Simulation summary

compound, space group, method, CIELAB lightness, CIELAB a*, color parameter b*, C* (CIELAB color)
Ti2VAuN, P4/mmm, r2SCAN meta-GGA, 80, -3, 1, 3
ScH3, Fm-3m, r2SCAN meta-GGA, 76, 0.00, 2, 2
Sc2AuZn2, I4mm, r2SCAN meta-GGA, 79, 1, 3, 3
ordered IrSn0.75Ge0.25, Pm, r2SCAN meta-GGA, 77, 0.00, 3, 3
Ni2ZnGa4, R-3m, r2SCAN meta-GGA, 80, 4, 1, 4
LaAuAl5, P4/mmm, r2SCAN meta-GGA, 80, 0.00, -3, 3
SrCu2In2, C2/m, r2SCAN meta-GGA, 76, 5, 2, 6
WNi4Pd, F-43m, r2SCAN meta-GGA, 86, -7, 7, 10
Ti4Fe3Ni, Pmmm, r2SCAN meta-GGA, 76, 2, 1, 3
Y4PdAg2Al, R-3m, r2SCAN meta-GGA, 71, 3, 0.00, 3
Pt4AuZn, P4/mmm, r2SCAN meta-GGA, 85, -1, 6, 6
ordered Zr0.75Ti0.25, Pmmn, r2SCAN meta-GGA, 83, 0.00, 1, 1
La4AsP2S, Imma, r2SCAN+rVV10, 61, 0.00, 1, 1
CaLaY2Sb4, P2/m, r2SCAN+rVV10, 63, -2, 3, 3
TaNbWRu, F-43m, r2SCAN meta-GGA, 84, 3, 5, 6
YAl2, Fd-3m, r2SCAN meta-GGA, 84, -3, 7, 7
inverse Heusler Mn2NiGe, -, r2SCAN meta-GGA, 72, 2, -4, 5
Sr2SbO2Se2, C2/m, r2SCAN meta-GGA, 58, -4, 3, 5
Nb5Rh4Cu, P4/mmm, r2SCAN meta-GGA, 83, -2, 3, 3
Pd6SiSb2, P-62m, r2SCAN meta-GGA, 82, -2, 7, 8
La4YAs5, I4/m, r2SCAN+rVV10, 64, 3, -1, 3
Cd2PbAs2, P-3m1, r2SCAN+rVV10, 80, -3, -5, 6
Ag6InSb, Pmm2, r2SCAN meta-GGA, 85, 0.00, 4, 4
Y3IrPtAl2Sn2, Amm2, r2SCAN meta-GGA, 74, -3, 3, 4
MgZr2Pt, P4mm, r2SCAN meta-GGA, 82, 0.00, 2, 2
CuAg5Zn2, Amm2, r2SCAN meta-GGA, 96, -3, 14, 14
Zr3RhIr2, Immm, r2SCAN meta-GGA, 77, 4, 3, 5
Sr5Ga2Sn5, C2/m, r2SCAN meta-GGA, 74, 0.00, 2, 2
HfNbSnB, P-3m1, r2SCAN meta-GGA, 75, 1, -2, 2
CaNiCuAl, R3m, r2SCAN meta-GGA, 79, 0.00, 2, 2
Sr6AgZn5, Cmmm, r2SCAN meta-GGA, 79, -1, 2, 2
BaMgAgAs2, I-4m2, r2SCAN meta-GGA, 64, -2, -2, 3